LuGaO3 in R3c, no. 161
functional: PBE+D3(BJ)
remark: doubtful
harmonic mean of the directional hole effective masses: 5.520 m0

rhombohedral CrCl3 in R-3, no. 148, ultrathin sheet, 1-layer slab
functional: rev-vdW-DF2
harmonic mean of the directional hole effective masses: 3.190 m0
maximum atom-resolved spin moment: 2.843 Bohr magnetons

SnBiSbTe4 in R3m, no. 160, ultrathin sheet, 1-layer slab
functional: DFT-LDA
harmonic mean of the directional hole effective masses: 0.150 m0

Tl2O in R-3m, sheet, 4 layers
functional: PBEsol+D3(BJ)
remark: doubtful
harmonic mean of the directional hole effective masses: 2.677 m0

BN in P-6m2, no. 187, ultrathin sheet, 1-layer slab
functional: GLLB-SC
harmonic mean of the directional hole effective masses: 0.775 m0

Al2InGaN4 in Cm, no. 8
functional: DFT (PBE)
harmonic mean of the directional hole effective masses: 0.635 m0
highest Γ-point phonon frequency of the simulation cell: 694.0 cm-1
mixing energy relative to In3GaN4 and Al3GaN4 in the Cm structure: 51.02 meV atom⁻¹

Al7GaP2As6 in Imm2
functional: DFT (PBEsol)
harmonic mean of the directional hole effective masses: 0.240 m0
mixing energy relative to Ga4PAs3 and Al4PAs3 in the Amm2 structure: 3.799 meV atom⁻¹

Sc2InGaO6 in R3, no. 146
functional: RPBE
remark: doubtful
harmonic mean of the directional hole effective masses: 2.062 m0

ScAl4InN6 in C2/m, no. 12
functional: SCAN
harmonic mean of the directional hole effective masses: 0.486 m0

Mo2S3Te in Cm, no. 8, ultrathin sheet, thickness of 2 layers
functional: GLLB-SC
harmonic mean of the directional hole effective masses: 2.033 m0

Zn4Te3Se in P-43m
functional: DFT (PBEsol)
harmonic mean of the directional hole effective masses: 0.183 m0
G_Hill: 25.03 GPa
E_Hill: 64.93 GPa
highest Γ-point phonon frequency of the simulation cell: 190.3 cm-1
mixing energy relative to ZnTe and ZnSe in the F-43m structure: 16.40 meV atom⁻¹

Cs2PbCl6 in I4/mmm, no. 139
functional: PBE+D3(BJ)
remark: doubtful
harmonic mean of the directional hole effective masses: 1.729 m0